DFT results

substitutional tin (Sn_Ga) with additional hydrogen near the a-Al2O3/a-InGaZnO4 heterointerface, depth in a-InGaZnO4 = 2.5 Å, relative to interface 2
functional: r2SCAN
remark: one site in one model; not checked against measurements
binding energy of H relative to a free H atom (positive if bound), Fermi level at the VBM of amorphous InGaZnO4: 4.34 eV
dissociation energy for release of a free H atom, E_F at midgap of a-InGaZnO4: 3.58 eV
E_bind of H (isolated-atom reference, positive = stable against loss of the atom), E_F at the amorphous InGaZnO4 CBM: 2.83 eV

substitutional B on the Si sublattice with added H, close to the interface of SiO2 on Si(001) (model 2), at a depth of 8.0 Å in the Si from interface 1
functional: r2SCAN
remark: one site in one model; not checked against measurements
dissociation energy for release of a free H atom, defect charge q = -1 in both initial and final states: 1.13 eV
H binding energy with respect to the isolated atom, Fermi energy at the valence-band edge of Si (positive if binding is favourable): 2.15 eV
binding energy relative to an isolated H atom with the Fermi level at Si midgap (positive = bound): 1.77 eV
binding energy relative to an isolated H atom with the Fermi level at the Si conduction band minimum (positive = bound): 1.39 eV

an O vacancy with added H near the interface of amorphous HfO2 on amorphous Al2O3, 1.9 Å into the amorphous HfO2 from interface 1
functional: HSE06
remark: one site in one model; not checked against measurements
dissociation energy for release of a free H atom, defect charge q = +1 in both initial and final states: 3.75 eV
dissociation energy for release of a free H atom, defect charge q = 0 in both initial and final states: 3.28 eV
dissociation energy for release of a free H atom, defect charge q = -1 in both initial and final states: 3.55 eV
E_bind of H (isolated-atom reference, positive = stable against loss of the atom), E_F at the amorphous HfO2 CBM: 2.45 eV

N on O's site with added H near the interface of amorphous Al2O3 on β-Ga2O3(-201), 3.3 Å into the β-Ga2O3 from interface 1
functional: HSE06
remark: one site in one model; an unsure charge correction; the passivant doesn't stay bonded at the defect; its depth differs with its charge; not checked against measurements
dissociation energy for release of a free H atom, defect charge q = +4 in both initial and final states: 4.10 eV

Al on Si's site with added H near the interface of nitrided SiO2 on the polar faces of 4H-SiC, 5.8 Å into the 4H-SiC from interface 1, the Si face, (0001), of 4H-SiC against nitrided SiO2
functional: HSE06
remark: one site in one model; not checked against measurements
dissociation energy for release of a free H atom, defect charge q = 0 in both initial and final states: 2.20 eV
dissociation energy for release of a free H atom, defect charge q = -1 in both initial and final states: -0.68 eV
binding energy with respect to free atomic hydrogen (positive when bound) for E_F at the valence band edge of 4H-SiC: 2.30 eV
binding energy relative to an isolated H atom with the Fermi level at midgap of 4H-SiC (positive = bound): 1.25 eV
binding energy relative to an isolated H atom with the Fermi level at the conduction band minimum of 4H-SiC (positive = bound): 0.62 eV

oxygen-vacancy–hydrogen complex near the interface of an amorphous HfO2 film on amorphous SiO2, depth in a-HfO2 = 0.3 Å, relative to interface 1
functional: r2SCAN
remark: one site in one model; its depth differs with its charge; not checked against measurements
dissociation energy for release of a free H atom, defect charge q = -1 in both initial and final states: 3.46 eV
E_bind of H (isolated-atom reference, positive = stable against loss of the atom), E_F at the amorphous HfO2 CBM: 3.21 eV

O on N's site with added H near the interface of Si3N4 on the polar faces of GaN, d = 3.9 Å into GaN, interface 1: Ga-polar GaN(0001)/Si3N4
functional: HSE06
remark: one site in one model; not checked against measurements
H BE w.r.t. isolated atom (Fermi level at GaN VB maximum, positive = bound): 2.84 eV
H binding energy E_b (free-atom reference, positive if bound, E_F at GaN midgap): 1.24 eV
binding energy with respect to free atomic hydrogen for a Fermi level at the GaN conduction-band edge (positive means favourable): 1.80 eV

near-interface Ga vacancy with added H in an amorphous HfO2/amorphous InGaZnO4 stack, depth in a-InGaZnO4 = 1.0 Å, relative to interface 1
functional: r2SCAN
remark: one site in one model; includes a wider rearrangement of the stack; an unsure charge correction; its depth differs with its charge; not checked against measurements
dissociation energy for release of a free H atom, E_F at midgap of a-InGaZnO4: 4.43 eV

substitutional carbon (C_O) with additional hydrogen near the a-SiO2/a-InGaZnO4 heterointerface, depth in a-InGaZnO4 = 1.7 Å, relative to interface 1
functional: HISS
remark: one site in one model; includes a wider rearrangement of the stack; the passivant doesn't stay bonded at the defect; not checked against measurements
dissociation energy for release of a free H atom, defect charge q = +3 in both initial and final states: 3.50 eV

N vacancy with added H near the Al2O3/GaN(0001) interface, d = 0.9 Å into GaN, interface 2: N-polar GaN(000-1)/Al2O3
functional: HISS
remark: one site in one model; not checked against measurements
dissociation energy for release of a free H atom, defect charge q = 0 in both initial and final states: 2.43 eV

C on Ga's site with added H near the interface of SiO2 on the polar faces of GaN, d = 3.7 Å into GaN, interface 1: Ga-polar GaN(0001)/SiO2
functional: r2SCAN
remark: one site in one model; not checked against measurements
dissociation energy for release of a free H atom, defect charge q = 0 in both initial and final states: 3.72 eV
binding energy with respect to free atomic hydrogen for a Fermi level at the GaN conduction-band edge (positive means favourable): 3.72 eV